DFT results

Task: estimate the r²SCAN+rVV10 result for a single Ag adatom on Ag(111) at +1.5% biaxial strain.
Answer: distance to the nearest Ag atom (at the easiest hop's saddle) 2.65 Å, height above the clean surface's outermost atom (at the easiest hop's saddle) 2.06 Å, Bader charge (at the easiest hop's saddle) 0.00 e and magnitude of its Hirshfeld spin moment (at the easiest hop's saddle) 0.00 μB